Computed values

Calculations on the conversion of adsorbed HCOOH to adsorbed CHOH plus adsorbed oxygen on Ru(101̄5) covered beforehand by 2.2 TMM per nm² (1.35 nm² cell, tmm: trimethylenemethane) with r2SCAN+rVV10//rev-vdW-DF2 (remark: the same calculation in rev-vdW-DF2 missed its lab check on clean surfaces' barriers; the layer rearranges into a lower form than its reference; the layer has a lower arrangement that the search missed; counts from the reactant's rearranged layer; the search may have missed a lower arrangement of the layer) yield a reverse reaction barrier with respect to separately adsorbed products of 1.56 eV.
With rev-vdW-DF2, we obtain for an ordered monolayer of the carboxylic acid C13H10O2 (R-COOH → RCOO* + ½ H2, R = biphenyl-4-yl) on adsorbate-free RuAl(110) (molecules packed at 3.99 per nm², 2 to a cell) (remark: this kind of calculation missed its lab check; r2SCAN+rVV10's magnetism here may be an artefact) a monolayer height, measured from the uncoated surface's highest atom to the molecules' highest atom with H omitted of 11.1 angstrom.
With TASK, we obtain for C on O's site with added H near the interface of amorphous SiO2 on β-Ga2O3(-201) (depth 3.2 Å in β-Ga₂O₃ (from interface 1)) (remark: one site in one model; the passivant doesn't stay bonded at the defect; includes a wider rearrangement of the stack; an unsure charge correction; its depth differs with its charge; the same calculation in HSE06 missed its lab check) an ε(+7/-1) − E_VBM(β-Ga₂O₃) of 2.16 eV.
With r2SCAN+rVV10, we obtain for C2H5SH adsorbed on the clean GaP(110) surface (molecular adsorption, coverage 0.80 nm⁻²) a q_ads (Bader, net) of 0.10 e and a VL shift upon adsorption of -0.76 eV.
Calculations on BAs (F-43m) with O on 3.12% of the As sites (1.1×10²¹ cm⁻³) (periodic array of neutral dopants, at the undoped r2SCAN lattice, site symmetry mm2, no spin-orbit coupling) with r²SCAN (remark: not checked against measurements; another form is close in energy, and other methods may prefer it) yield a change in energy with doping of the lowest level split from the top of the valence band, for majority spin of -0.200 eV, a spectral weight w of the lowest-lying sublevel of the majority-spin valence-band edge of 49 %, a doping-induced energy shift of the second-lowest VBM sublevel, majority spin of 0.117 eV, a spectral weight of the next-to-lowest majority-spin level formed by the splitting of the top of the valence band of 25 %, a shift on doping of the third-lowest level into which the valence band edge splits, majority spin of 0.756 eV and a spectral weight of level 3 (third-lowest in energy) of the split valence band edge, majority spin of 12 %.
With r2SCAN+rVV10//rev-vdW-DF2, we obtain for Ir(CH2CHCH2) adsorbed on Si-terminated IrSi(011) (axes b < a < c) precovered with 2.5 Cl per nm² (1.57 nm² cell) (remark: the same calculation in rev-vdW-DF2 missed its lab check on clean surfaces) a formation energy (reference species: Ir(s), CH₄(g), H₂(g)) of 2.30 eV and a ΔE_ads relative to the clean surface (positive = weaker adsorption) of -0.20 eV.
With r2SCAN on HSE06 geometries, we obtain for P_Si-P_Si in tetragonal hafnium orthosilicate (space group I4₁/amd, #141) (q = -1, S = 1/2, approximately C1 symmetry) (remark: this charge is never the stable one) a total spin-up minus spin-down population of the Hf atoms of 0.07 electrons, a total spin-up minus spin-down population of the O atoms of 0.40 electrons, a total spin-up minus spin-down population of the P atoms of 0.52 electrons and a total spin-up minus spin-down population of the Si atoms of 0.01 electrons.
Calculations on the band of the Hf-O stretch of O bonded to Hf and three Zr (mixed with the Zr-O stretch of O bonded to Hf and three Zr; Zr-O stretch of O bonded to Hf and Zr; one mode per cell) at the reacting site before the step O-H* + O-HfCl3* → (O)2HfCl2* + HCl (earlier: HfCl4 binds at O-H and loses Cl as HCl) on ZrO₂(1̄11) (monoclinic, hydroxylated, 4.5 bridging OH/nm²) (1.3 nm² surface cell) with r2SCAN+rVV10 (remark: not checked against measurements; less sure, as it couples to atoms that were held) yield an IR intensity per cell with the field normal to the surface of 62 km/mol.
With r2SCAN+rVV10, we obtain for an O adatom on Os(0001) a nearest-neighbor Os distance at the lowest-energy site of 2.03 angstrom, an adatom height at the lowest-energy site, relative to the outermost atom of the clean surface of 1.20 angstrom, a Bader charge at the most stable site of -0.96 e, an abs(ms) of the adatom from Hirshfeld partitioning, lowest-energy adsorption site of 0.00 μB and an E_hcp − E_fcc of -0.450 eV.
Calculations on the etch step Cl2(g) → Cl (held as an anion, near the surface but with no covalent bond to it) + Cl (on the site's neighbour Si and the site's own Si), with the surface's Si-Si (the named bond) parted (the first reaction of Cl2 near the Si-Si back bond of (*Ge)(*Si)SiCl2; once the site has reacted with 1 Cl2; Ge in place of one of the site's Si neighbours) on Cl-terminated Si(100)-(2×1) (one Cl per dimer atom) (cell area 1.18 nm²) with r2SCAN+rVV10 (remark: includes the strain of a crowded layer; so low a frequency is only rough) yield a TS imaginary frequency (lower bound) of 110 cm-1.
With r²SCAN, we obtain for F occupying the oxygen site in underdense a-InGaZnO₄ (ρ = 5.24 g cm⁻³) (at the oxygen site bound to gallium at 1.82 and 1.89 Å and to zinc at 2.03 Å before defect formation) (remark: a learned potential made the glass; not checked against measurements; one site in one model) a Fermi level, counted upwards from the conduction band minimum, at which the ion takes two electrons and parts into a neutral O vacancy and a distant ion (charge +1) of 0.63 eV.
Calculations on Zn_In-Ga_In in bixbyite indium sesquioxide (charge 0, spin 1/2, on the In site with 6 O at a mean 2.18 Å and the In site with 6 O at a mean 2.19 Å, about C1 symmetry, nucleus: In with 6 O at 2.13 to 2.31 Å, 2.31 Å from the atom with the most spin) with HSE (remark: a lower, rearranged state exists; the isotropic part lacks core polarization) yield a smallest-magnitude principal value of the ¹¹⁵In hyperfine tensor of -45.8 MHz, a principal ¹¹⁵In hyperfine coupling constant of intermediate magnitude of -47.6 MHz and a largest-magnitude principal value of the ¹¹⁵In hyperfine tensor of -53.6 MHz.
With PBE0-D3(BJ)//ωB97X-D3(BJ), we obtain for the gas-phase oxidative addition NbHCp2 + H2 → NbH3Cp2 (remark: the same calculation in ωB97M-V missed its lab check on transition metals' reaction enthalpies) an enthalpy of reaction at 298 K of -89.8 kJ mol⁻¹.
With rev-vdW-DF2, we obtain for the reaction AlCpCl2* → AlCpCl* + Cl* on Al-terminated Ni2Al3(10-11) (remark: this method missed its lab check) a transition-state energy relative to the adsorbed reactant of 0.35 eV and a saddle-point energy with respect to the gaseous reactant of -2.12 eV.
With HSE06 ΔSCF on r2SCAN+rVV10 geometries, we obtain for an Al atom (bonded to 2 C, and to N of the surface) of intact adsorbed AlMe3 on bare GaN(10-10) (coverage 1.01 per nm²) (remark: not checked against measurements; partly dissociated, with a bond stretched by over 18%; at best metastable, as a reacted form is lower) a binding-energy shift ΔEB of the Al 2p3/2 level relative to Al with 3 C neighbors in gaseous Me3Al of -0.81 eV.
With LAK on r2SCAN geometries, we obtain for an In atom (bonded to 5 O; 3.18 Å from the defect) at interstitial H (charge +1; as a hydroxyl; nearest metals Zn at 2.5 Å, Zn at 2.6 Å, Zn at 2.6 Å, In at 2.6 Å and In at 2.8 Å) in In-Zn-O in the amorphous phase (In:Zn at. ratio 1:1) (remark: such values missed their lab check, which had only other elements; a learned potential made the glass) a C_Q (e²qQ/h) of ¹¹⁵In of -139 MHz.